Simulation summary

Formula	Symmetry	Case	Theory	Result
Al2CuNi3Hf2	P3m1, trigonal	neutral nickel self-interstitial, 32-atom supercell	HSE06 hybrid DFT	density of states within about 0.4 eV of the Fermi level 0.384 states/eV per atom
AuBaGe	P63/mmc, hexagonal	neutral germanium self-interstitial, 24-atom supercell	BEEF-vdW	density of states within about 0.4 eV of the Fermi level 0.484 states/eV per atom
Al4Ni3Co	Pmmm, orthorhombic	-	AM05	density of states within about 0.4 eV of the Fermi level 0.509 states/eV per atom
D022 Al3Ti	I4/mmm, tetragonal	-	HSE06 hybrid DFT	density of states within about 0.4 eV of the Fermi level 0.335 states/eV per atom
PbY3C	Pm-3m, cubic	-	r2SCAN meta-GGA	density of states within about 0.4 eV of the Fermi level 0.428 states/eV per atom
Y6TaO12	R-3	-	TPSS	density of states within about 0.4 eV of the Fermi level 0.598 states/eV per atom
NiAuTe4	P2/m	-	r2SCAN meta-GGA	density of states within about 0.4 eV of the Fermi level 0.499 states/eV per atom
CdPd5	C2/m, monoclinic	-	DFT (PBEsol)	density of states within about 0.4 eV of the Fermi level 1.196 states/eV per atom; shear modulus (Hill average) 55.59 GPa; Young's modulus (Hill average) 151.2 GPa; Poisson's ratio (Hill average) 0.360; longitudinal speed of sound in a polycrystal 4.643 km/s; transverse speed of sound in a polycrystal 2.172 km/s